Calculated properties

Nb2N in P-31m, trigonal, oxygen trapped by the nitrogen vacancy, the lowest of the inequivalent N sites, O coordinated by 6 Nb, vacancy formation included, O supplied by H2O releasing H2, removed N to the pure element by DFT-r2SCAN (remark: not checked against measurements) => solution energy E_sol excluding zero-point energy 1.74 eV, heat of solution with zero-point correction 1.51 eV
RuSi in Pm-3m, cubic, indium-on-ruthenium substitution, element-rich limits at μi = μi(pure element) or where a vacancy formation energy reaches zero, other compounds neglected by PBEsol on r2SCAN geometries (remark: not checked against measurements; may not be converged with the cell's size) => In impurity formation energy in the Ru-rich limit, referenced to bulk In 4.72 eV, In impurity formation energy in the Si-rich limit, referenced to bulk In 3.80 eV
a-GeS2, one HF molecule, energetically preferred site in one glass model, centered 2.86 Å from the nearest atom of the unperturbed network, closest approach H–S at 2.09 Å by r2SCAN on r2SCAN+rVV10 geometries (remark: not checked against measurements; a learned potential made the glass) => dissolution energy (referenced to the free gas, negative if favorable) -0.36 eV
amorphous ZrSiO4 with one added Ru atom, q = +2, EF = Eg/2 above the VBM, average of the lowest-energy sites of all cells by r2SCAN+rVV10 on r2SCAN geometries (remark: not checked against measurements; a learned potential made the glass) => solution energy referenced to bulk Ru 2.61 eV, solution energy relative to an isolated Ru atom -4.06 eV
Zr in P63/mmc, hexagonal, interstitial zinc by RPBE on r2SCAN geometries (remark: not checked against measurements) => solution energy of Zn relative to bulk Zn 1.75 eV
Ti2AlC in P63/mmc, Pt on C's site by RPBE on r2SCAN geometries (remark: not checked against measurements) => dissolution energy of Pt with bulk Pt and diamond as reference states 5.00 eV
amorphous Si3N4 with one added Ta atom, q = +1, EF = Eg/2 above the VBM, average of the lowest-energy sites of all cells by DFT-r2SCAN (remark: not checked against measurements; a learned potential made the glass; the guest binds to a flaw of the glass in some cells) => solution energy referenced to bulk Ta 1.40 eV, solution energy relative to an isolated Ta atom -6.52 eV
Mo2C in Pbcn, orthorhombic, fluorine trapped by the molybdenum vacancy, F with 3 Mo and 1 C neighbors, including Mo vacancy formation, chemical potentials from gaseous F2 for F and the pure element for Mo by PBEsol on rescaled r2SCAN geometries (remark: not checked against measurements) => solution energy E_sol excluding zero-point energy 1.29 eV, impurity solution energy after r2SCAN zero-point correction 1.32 eV